Calculated properties

porous OSG (SiCOH) network of composition Si27C18O45H54 with three Si atoms for every two methyl groups, one Cl2 molecule, at one cell's lowest site, centred 2.94 Å from the nearest atom of the undisturbed glass, closest contact Cl to O 2.80 Å; r²SCAN+rVV10 (remark: not checked against measurements; the glass is a bond-switching model; for the intact gas, which may also react with the glass); ΔE_sol (free gas → dissolved state, negative if exothermic): -0.43 eV; zero-point energy (ZPE) contribution to the energy of solution: 0.02 eV
isolated neutral Kr–Xe diatomic system, lowest electronic state found, head-on collision, by centre-of-mass energy; scalar-relativistic ωB97M-V (remark: the same calculation in r2SCAN missed its lab check on noble gases' repulsion below 80 eV); distance of closest approach at 1000 eV: 0.697 angstrom; distance of closest approach at 3000 eV: 0.4876 angstrom
amorphous HfO2 with 6.7 OH per nm², reaction O-H* + HfCp2Me2 → O-Hf(C5H5)Me2* + CpH (HfCp2Me2 = bis(cyclopentadienyl)dimethylhafnium) at a full inhibitor layer of bis(dimethylamino)dimethylsilane (bound by SiMe2(NMe2)2 + H* → SiC4H12N* + C2H7N; 1.7 per nm²), 1.19 nm² cell; optB88-vdW//r²SCAN+rVV10 (remark: not checked against measurements; from a constrained structure, not a true saddle; includes a rearrangement of the surface; one patch of a glass that a learned potential made; the true top may be higher); ΔETS (vs. separated reactants): 1.73 eV; energy barrier with respect to the adsorbed state: 2.55 eV; ΔETS, inhibited minus uninhibited surface, each at its best site: 1.83 eV
the reaction Cu(acac)* → Cu(CH3C(O)CHC(CH2)O)* + H* on Al-terminated θ-CuAl2(001), acac: acetylacetonate; r²SCAN+rVV10//rev-vdW-DF2 (remark: the same calculation in rev-vdW-DF2 missed its lab check; the surface itself rearranges); forward barrier Ea,fwd, referenced to the adsorbed reactant: 1.63 eV
gaseous TaH, name: tantalum monohydride; ωB97M-V without VV10//ωB97X-D3(BJ) (remark: a ground state's spin is unsure); dipole moment: 1.45 D
AlN (aluminium nitride), H_i-C_N, charge -1, spin 1/2, about Cs symmetry, nucleus: Al with 4 N at 1.85 to 1.90 Å, 4.06 Å from the atom with the most spin, mean of 2 alike; PBEsol on HSE06 geometries (remark: this charge is never the stable one; the isotropic part lacks core polarization); ²⁷Al Fermi contact coupling A_iso: 18.6 MHz; axial hyperfine coupling constant b of ²⁷Al with A∥ = a + 2b: 1.12 MHz
a single Mo adatom on Cu(111) with Ge in a quarter of its top layer; PBEsol (remark: the same calculation in r2SCAN+rVV10 missed its lab check on metal adatoms; the added element's arrangement is assumed); energy change on adsorbing an isolated atom on the surface (negative if bound): -2.716 eV
4H-carborundum (P63mc), Sn_Si center, 4H polytype, hexagonal (h) Si site, neutral, 1e20 defects/cm³; HSE06 (partly with r²SCAN force constants) + T-matrix and Boltzmann transport (remark: the same calculation in r2SCAN missed its lab check; from a small supercell, whose images affect the defect strongly); average inverse phonon lifetime due to defects at 2 THz: 1.1 ns⁻¹; average inverse phonon lifetime due to defects at 3 THz: 11 ns⁻¹; average inverse phonon lifetime due to defects at 4 THz: 140 ns⁻¹; average inverse phonon lifetime due to defects at 6 THz: 180 ns⁻¹; average inverse phonon lifetime due to defects at 8 THz: 70 ns⁻¹; average inverse phonon lifetime due to defects at 12 THz: 68 ns⁻¹
interstitial O at the coincidence interface of tetragonal MoSi2(110) with bcc Ta(110), one solute atom per 1.06 nm², matched at 3:7 surface cells, rotated by 24.7°, Ta strained by 1.4% and -3.1%; r2SCAN (remark: not checked against measurements; an idealized interface, with no sites tried inside the Ta; the conductor would break within itself first); free-surface segregation energy from an interstitial site in bulk MoSi2 (negative if bound) (solute on the Ta fracture surface): -6.40 eV
cyclo-CH2CH2CH2CH2CH2CH2 adsorbed on the N/Ti-terminated TiN(100) surface; rev-vdW-DF2 (remark: this method missed its lab check); ΔE_ads (negative for stable adsorption): -0.47 eV; E_form using CH4 gas and H2 gas as references: 3.34 eV
bixbyite In2O3 (Ia-3), Al on In's site, in its lowest form at each charge; HSE06 (remark: its two charges lie on unlike sites or axes; not checked against measurements); (+/0) donor level above the valence band: 0.41 eV; shift per unit pressure of the (+1/0) defect level measured from the valence band edge, ET − EV: -11 meV/GPa; shift per unit pressure of the (+1/0) trap depth measured from the conduction band edge, EC − ET: 48 meV/GPa
Al interstitial in a-Ru70Ta30, relaxed from the largest voids, mean over sites; PBEsol on r²SCAN geometries (remark: not checked against measurements; a learned potential made the glass); solution energy with bulk aluminum as the reference state: -0.70 eV; E_sol at the saddle point of the easiest hop, referenced to bulk Al: 0.65 eV
reaction CO* → C* + O* on Si-terminated CoSi2(111) precovered with 16.1 Si per nm², 1.12 nm² cell; harmonic transition-state theory on optB88-vdW//rev-vdW-DF2 (remark: the same calculation in rev-vdW-DF2 missed its lab check on clean surfaces' barriers; the surface itself rearranges); log10 of the reverse rate coefficient in s⁻¹ per surface site at 300 °C, for unit coverages of the reacting species: -1.8
(Lu, Ta) co-doped monoclinic HfO2 (P21/c) with 12.5% Lu and 12.5% Ta on the cation sites, stress-free, one quasi-random Hf24Lu4Ta4O64 cell; HSE06 on r²SCAN+rVV10 geometries (remark: not checked against measurements); calculated band gap (counting any defect levels): 5.00 eV
an isolated pair of neutral Co and Mo atoms, lowest electronic state found, relative to the separate atoms; scalar-relativistic ωB97M-V (remark: not checked against measurements); pair potential V(r) at r = 0.25 Å: 11467.7 eV; pair potential V(r) at r = 0.3 Å: 7393.6 eV; pair potential V(r) at r = 0.35 Å: 4945.9 eV; pair potential V(r) at r = 0.4 Å: 3445.4 eV; pair potential V(r) at r = 0.45 Å: 2455.8 eV; pair potential V(r) at r = 0.5 Å: 1794.2 eV
In-Ga-Zn oxide (amorphous, 1:3:6 metal atomic ratio), Zn atom (neighbours O at 1.83 and 1.85 Å; nearest metal Ga at 2.61 Å; 2.53 Å from the defect) at an O vacancy holding one H (charge 0; as H on metal; the missing O was bonded to 2 Ga and 1 Zn; nearest metals Ga at 1.8 Å, Zn at 2.0 Å, Ga at 2.4 Å, Zn at 2.5 Å and Zn at 3.1 Å); LAK on r²SCAN geometries (remark: a learned potential made the glass; it may ionize in a larger cell; this form is never the stable one in HSE06); s-channel spin population in the atom's projector augmented-wave sphere: 0.044 electrons; atomic p spin population (PAW sphere): 0.061 electrons; d spin density integrated over the atom's PAW sphere: 0.036 electrons
isolated Au adatom at the A step of stepped Co(0001) (square microfacet); RPBE; relative energy of the lower-edge step site (terrace = 0): -0.443 eV
otherwise clean Si(001)-(2×1) surface, reaction SiH2Cl* → SiH2* + Cl* (decomposition of an adsorbed fragment; the group's Cl moves to a surface Si atom that is three or more bonds from its site, and its Si atom bonds to a surface Si atom that is two bonds from its site) at the two atoms of one dimer (Ge-SiH2Cl and Ge-Cl), 2.36 nm² cell; RPBE//r²SCAN+rVV10 (remark: not checked against measurements); reaction energy to the product at the most stable site found: -0.67 eV
cyclo[C(CHCH)CHCHCHCH]* → cyclo[C(CHC)CHCHCHCH]* + H* on the Al-terminated (100) surface of RuAl; RPBE//rev-vdW-DF2; forward barrier Ea,fwd, referenced to the adsorbed reactant: 1.23 eV
isolated Re atom on free-standing monolayer 1H-MoS2 containing a tilt grain boundary of misorientation angle 21.8° made of 5- and 7-membered rings with Mo-Mo homoelemental bonds; r²SCAN+rVV10 (remark: this method missed its lab check; the saddle is unconfirmed); saddle-point energy for Re permeation through the sheet, relative to bulk Re: 2.54 eV; energy difference between the penetration transition state and an adatom on the pristine sheet, positive if the transition state is higher: -3.73 eV
Ca-doped rocksalt AlN with 18.8% cation substitution and charge-compensating vacancies on 6.25% of the nitrogen sites, stress-free, one quasi-random Al39Ca9N45 cell; r²SCAN+rVV10 (remark: this method missed its lab check); energy relative to the wurtzite-type (B4) structure: 259.0 meV per formula unit
gas-phase reaction MoF5Cl → MoF5 + Cl; ωB97M(2)//PBE0-D3(BJ); BDE at 298 K: 204.2 kJ mol⁻¹
HfSiO4 (hafnium orthosilicate) (I41/amd), B_Si center, in its lowest form at each charge; HSEsol (remark: not checked against measurements); (0/−) acceptor level above the valence band: 1.09 eV; shift per unit pressure of the (0/-1) defect level measured from the valence band edge, ET − EV: -4 meV/GPa; shift per unit pressure of the (0/-1) trap depth measured from the conduction band edge, EC − ET: 26 meV/GPa
the reaction Zn(Me-amd)(C2H5)* → Zn(Me-amd)* + C2H5* on Ir(111), Me-amd: N,N'-dimethylacetamidinate; rev-vdW-DF2 (remark: this method missed its lab check; an earlier saddle may be higher); forward barrier Ea,fwd, referenced to the adsorbed reactant: 0.28 eV; ETS relative to the gas-phase reactant: -2.78 eV
SiCl3N(C(CH3)(NCH3))(CH3) adsorbed on Si-terminated MnP-type RhSi(011) (axes b < a < c); detailed balance with unit sticking on r²SCAN+rVV10//rev-vdW-DF2 (remark: the same calculation in rev-vdW-DF2 missed its lab check on binding energies; a lower, chelated state may have been missed); log10(k_des/s⁻¹) at 200 °C: 3.9; log10(k_des/s⁻¹) at 300 °C: 6.6; log10(k_des/s⁻¹) at 400 °C: 8.5
SiO2(101) (α-cristobalite, single SiOH: 4.9 nm⁻²), C atom (bonded to H and 2 C; one of 3 alike) of intact adsorbed MgCp2, coverage 0.61 per nm²; PBEsol ΔSCF on r²SCAN+rVV10 geometries (remark: its lab check passed, but had no case like this; partly dissociated, with a bond stretched by over 18%); C 1s BE (vs. E_vac of the adsorbate-free surface, one-point calibration to experiment): 289.27 eV
a-Al2O3 slab with 7.2 surface OH per nm², reaction O-H* + MoOF4 → O-MoOF3* + HF at a full inhibitor layer of (dimethylamino)trimethylsilane (bound by SiMe3(NMe2) + H* → SiC3H9* + C2H7N; 2.7 per nm²), 1.11 nm² cell, gas at 10 Pa; transition-state theory on HSE06-D3(BJ)//r²SCAN+rVV10 (remark: not checked against measurements; one patch of a glass that a learned potential made; the slab has a lower form; with estimated vibrations); log10 of the net turnover frequency in s⁻¹ at 250 °C, neglecting competing reactions: -3.7; log10 of the net turnover frequency in s⁻¹ at 400 °C, neglecting competing reactions: -2.9; log10 of the net turnover frequency in s⁻¹ at 550 °C, neglecting competing reactions: -2.3
lithium strontium germanide (LiSr2Ge3) (Fmmm), r2SCAN structure, axes a < b < c; r²SCAN+SOC + Boltzmann transport with a constant mean free path (remark: not checked against measurements); three-axis-averaged transverse orbital Δρ/ρ(0) at Bℓ = 100 T nm (ℓ the mean free path): 0.99 %; three-axis-averaged transverse orbital Δρ/ρ(0) at Bℓ = 1000 T nm (ℓ the mean free path): 44 %; longitudinal orbital magnetoresistance Δρ/ρ at Bℓ = 100 T nm, averaged over three axes: 0.20 %; longitudinal orbital magnetoresistance Δρ/ρ at Bℓ = 1000 T nm, averaged over three axes: 3.2 %
reaction Sc(N(CH3)2)* + H* → Sc* + HN(CH3)2* on Al/Sc-terminated Al3Sc(111); RPBE//rev-vdW-DF2 (remark: this method puts whole depositions too far uphill); reaction energy with each species adsorbed separately: 0.74 eV
amorphous InGaZnO4 (cooled at 270 K/ps), Ga atom (bonded to 4 O at 1.78 to 1.92 Å), defect-free, quenched sample 1; HSE06 on r²SCAN geometries (remark: such values missed their lab check; a learned potential made the glass; the sign means little, as η is near 1); ⁷¹Ga QCC (C_Q): -19.2 MHz
gas-phase dissociative electron attachment e⁻ + tBu-dad → (CH3)2CNCHCHNC(CH3)3⁻ + CH3, parent molecule: 1,4-di-tert-butyl-1,4-diazabutadiene; ωB97M-V//ωB97X-D3(BJ) (remark: not checked against measurements); thermochemical threshold at 0 K: 1.69 eV
Si2N2O (disilicon dinitride oxide) (Cmc21), V_Si-O_N, in its lowest form at each charge; DD-r²SCAN (remark: not checked against measurements); (+/0) donor level above the valence band: 1.93 eV; shift per unit pressure of the (+1/0) defect level measured from the valence band edge, ET − EV: -3 meV/GPa; shift per unit pressure of the (+1/0) trap depth measured from the conduction band edge, EC − ET: 66 meV/GPa